DFT results

compound	space group	system	method	remark	calculated band gap [eV]	measured
NbCo₂	P6₃/mmc	-3% biaxial strain in the (10-10) plane	HSE	-	0.00	unstrained NbCo2 (MgCu2 type, Fd-3m): band gap = 0 eV (a metal, no gap)
AlBN₂	P3m1	-	HSEsol	-	5.36	-
TmAuGe	P6₃mc	-	PBEsol+SOC	-	0.00	-
Ga₂SbAs	Pmn2₁	-	HSE	doubtful: a label or description may not fit the structure that was computed	0.73	GaAs0.5Sb0.5 (alloy, F-43m): band gap = 0.81 eV